Simulation summary

r²SCAN predicts that Cu diffusion in bulk fcc Ir (remark: this method missed its lab check) has a Cu_Ir–V_Ir pair migration barrier of 2.36 eV.